Calculated properties

Ga6RuLa2 [Fm-3m] by r²SCAN => ΔH_f -0.65 eV atom⁻¹
ordered AuI0.75Cl0.25 [Cmm2] by r2SCAN+rVV10 => ΔH_f -0.09 eV atom⁻¹
Pd2Ni2TiHf2As4 [Pm] by r²SCAN => ΔH_f -0.81 eV atom⁻¹
ZnPdIr8B6 [Pmmm] by r²SCAN => ΔH_f -0.25 eV atom⁻¹
PdSnTe3 [C2/m] by r2SCAN+rVV10 => ΔH_f -0.20 eV atom⁻¹
Hf4InC2Te [P-6m2] by r²SCAN => ΔH_f -0.85 eV atom⁻¹
BaGeSe3 [Cmce] by r2SCAN+rVV10 => ΔH_f -1.18 eV atom⁻¹
Ru4Zr5Mg [P4/mmm] by r²SCAN => ΔH_f -0.54 eV atom⁻¹
SnNi6As [P4/mmm] by r²SCAN => ΔH_f -0.13 eV atom⁻¹
Sc4NS [C2/m] by r²SCAN => ΔH_f -1.36 eV atom⁻¹
Al3W2Ge [P1] by r²SCAN => ΔH_f -0.09 eV atom⁻¹
PaH3F9 [Cc] by r2SCAN+rVV10 => ΔH_f -2.56 eV atom⁻¹